Calculated properties

We ran DFT-r2SCAN on pyrochlore gadolinium stannate (temp. 300 K) and found that its frequency at 50% cumulative lattice thermal conductivity is 50 cm-1 and its frequency at 90% cumulative lattice thermal conductivity is 177 cm-1.

When ZrV2Se4 (Cm) (temp. 300 K) is calculated with DFT-r2SCAN, the phonon frequency at 50% of cumulative κ_lat (grain size 100 nm) is 66 cm-1 and the phonon frequency at 90% of cumulative κ_lat (grain size 100 nm) is 141 cm-1.

We ran r2SCAN and r2SCAN+rVV10 on Ag2Al2Te3S (C2) (remark: signs depend on the cell's orientation) and found that its electro-optical coefficient r61 is 1.62 pm/V and its electro-optical coefficient r22 is -0.37 pm/V.

When ErPtSn (P-62m) is calculated with DFT-r2SCAN, the phonon energy at 50% accumulation of the 77 K electrical resistivity is 9.2 meV.

When MnSnTeO6 (P-31c) (temp. 600 K) is calculated with r2SCAN+U, the frequency at 50% cumulative lattice thermal conductivity is 70 cm-1 and the frequency at 90% cumulative lattice thermal conductivity is 225 cm-1.

We ran r2SCAN+rVV10 on AgInSiSe4 (I-4) and found that its rms vibrational amplitude of selenium in the c direction at 298 K is 0.117 Å and its √⟨u_⊥c²⟩ of Se at 298 K is 0.111 Å.

When holes in 2H-SiC (P63mc) is calculated with PBEsol on HSE06 bands+SOC, the transport effective mass along the a axis at room temperature is 1.1 m₀ and the transport effective mass in the c direction at room temperature is 1.4 m₀.

We ran r2SCAN+rVV10 on germanium(IV) selenide (GeSe2) (Fdd2) and found that its temperature derivative of thermal pressure in the a direction at room temperature is 0.86 MPa/K, its thermal pressure slope ∂P_th/∂T along b at room temperature is 0.78 MPa/K and its thermal pressure coefficient along the c axis at room temperature is 0.61 MPa/K.

We ran DFT-r2SCAN on Cu2ZnGeTe2S2 (Fmm2) (temp. 300 K) and found that its median heat-carrier MFP is 84 nm, its median speed of heat-carrying phonons is 2.1 km/s and its median lifetime of heat-carrying phonons is 38 ps.

When electrons in Cu3AsS4 (I-42m) is calculated with HSE06+SOC, the thermoelectric power at room temperature and a carrier density of 1e+18 cm⁻³ is -450 uV/K, the thermoelectric power at room temperature and a carrier density of 1e+19 cm⁻³ is -257 uV/K, the thermoelectric power at room temperature and a carrier density of 1e+20 cm⁻³ is -100 uV/K and the thermoelectric power at room temperature and a carrier density of 1e+21 cm⁻³ is -30 uV/K.

We ran r2SCAN+U on PdVF6 (P-1) and found that its mean onsite force constant of the palladium atoms is 208 N/m, its mean onsite force constant of the vanadium atoms is 509 N/m and its mean onsite force constant of the fluorine atoms is 131 N/m.

We ran DFT-r2SCAN on BaIr2O6 (P-31m) and found that its vibrational Helmholtz free energy at 50 K is 64 meV/atom, its vibrational Helmholtz free energy at 100 K is 61 meV/atom, its vibrational Helmholtz free energy at 200 K is 49 meV/atom, its vibrational Helmholtz free energy at 298 K is 29 meV/atom, its vibrational Helmholtz free energy at 600 K is -67 meV/atom and its vibrational Helmholtz free energy at 1000 K is -250 meV/atom.

We ran DFT-r2SCAN on Cd2OS (Cm) (temp. 300 K) and found that its lattice thermal conductivity κ_L is 4.1 W/mK, its lattice thermal conductivity κ_pure of isotopically pure material is 4.2 W/mK, its lattice thermal conductivity at a crystallite size of 100 nm is 2.9 W/mK, its lattice contribution to the thermal diffusivity is 2.2 mm²/s, its C_V is 1.84 MJ/(m³ K) and its specific-heat-weighted anharmonic phonon linewidth in percent of frequency is 1.6.

We ran DFT-PBEsol on Fe7Co (Immm) and found that its electrical resistivity along the a axis at room temperature is 8.0 micro-ohm cm, its b-axis resistivity at room temperature is 7.6 micro-ohm cm and its electrical resistivity along the c axis at room temperature is 9.7 micro-ohm cm.

We ran DFT-r2SCAN on Mg2TiSnO6 (R3) (remark: signs depend on the cell's orientation) and found that its piezoelectric coefficient d11 is -1.4 pC/N, its piezoelectric coefficient d14 is 0.7 pC/N, its piezoelectric coefficient d15 is 9.2 pC/N, its piezoelectric coefficient d22 is 3.0 pC/N, its piezoelectric coefficient d31 is -0.5 pC/N and its piezoelectric coefficient d33 is 2.3 pC/N.

When monoclinic disilver telluride is calculated with DFT-r2SCAN (remark: without LO-TO splitting), the top zone-centre optical mode is 139 cm-1.